Calculated properties

Formula & Case & Method & Remark & Result \\
\hline
polar orthorhombic (Pca21) Hf0.5Zr0.5O2 with Ni on 9.38% of the cation sites and compensating vacancies on 4.69% of the O sites & stress-free, one quasi-random Zr15Hf14Ni3O61 cell, uniform polarization reversal through the tetragonal structure & r²SCAN+rVV10 & this method missed its lab check; real films switch at far lower fields & intrinsic coercive field from the path's steepest slope (forward) 8.4 MV/cm; intrinsic coercive field from the path's steepest slope (backward) 4.1 MV/cm \\
reaction Ru(acac)2(CO)2* → Ru(acac)2(CO)* + CO* on Ru(0001) precovered with 1.9 acac per nm² & 1.59 nm² cell, acac: acetylacetonate & harmonic transition-state theory on RPBE//rev-vdW-DF2 & the saddle has no imaginary mode on a rigid slab; may be too fast, as any rise to the separated fragments isn't counted; the reactant is unbound in this method, so this means little & log10 of the forward rate constant in s⁻¹ (200 °C) 7.1; log10 of the forward rate constant in s⁻¹ (300 °C) 8.1; log10 of the forward rate constant in s⁻¹ (400 °C) 8.7 \\
gas-phase dissociative electron attachment e⁻ + SbH2(SMe) → SbH(SMe) + H⁻ & - & B2GP-PLYP-D3(BJ)//ωB97X-D3(BJ) & not checked against measurements & thermochemical threshold energy at 0 K 2.06 eV \\
a-InGaO (In:Ga = 1:1) & O atom (neighbours Ga at 1.82 Å (which has 4 O), In at 2.03 Å (6 O), In at 2.16 Å (6 O)), defect-free, quenched sample 4, 1 eV broadening, energy scale calibrated to ZnO's measured peak & r²SCAN with half a core hole & such values missed their lab check; a learned potential made the glass & onset of the O K-edge absorption (where the cross-section reaches 0.25 Mb) 531.99 eV; centroid of the O K-edge absorption (over 528 to 548 eV) 538.85 eV; peak energy of the O K-edge absorption (1st of 4 peaks) 533.8 eV; peak energy of the O K-edge absorption (2nd of 4 peaks) 537.2 eV; peak energy of the O K-edge absorption (3rd of 4 peaks) 541.3 eV; peak energy of the O K-edge absorption (4th of 4 peaks) 546.0 eV \\
gas-phase reaction CH2CHCHO → CH2CH + HCO & - & RPBE//PBE0-D3(BJ) & not checked against measurements & reaction enthalpy at 298 K 368.2 kJ/mol \\
gas-phase ion-pair dissociation e⁻ + TeO$_3$ → TeO$_2$⁺ + O⁻ + e⁻ & - & B2GP-PLYP-D3(BJ)//ωB97X-D3(BJ) & not checked against measurements & thermochemical threshold energy at 0 K 11.24 eV \\
0.25 ML O(fcc)/Ir(111)-(2×2) & surface Ir atom (bonded to 9 Ir, and to S of the adsorbate; 1.2 Å below the adsorbate-free surface's top heavy atom) beside adsorbed atomic S, coverage 0.98 per nm² & r²SCAN on r²SCAN+rVV10 geometries & - & Bader charge of Ir (ground state) 0.02 e; Bader charge of Ir (with the core hole, counting its charge) -0.14 e \\
gaseous ReO2Cl3⁺ & doublet, cation of: trichlorodioxorhenium & ωB97X-D3(BJ) & - & zero-point energy 0.306 eV; lowest harmonic wavenumber 42 cm-1; highest harmonic wavenumber 1144 cm-1 \\